Q: What does r²SCAN+D3(BJ) give for C4H7N3Se2 [P21/c] (remark: doubtful: the cells may differ in a second way, such as a distortion that only some of them made, so their differences needn't come from the stated change)?
A: The volume is 11.6 Å³/atom.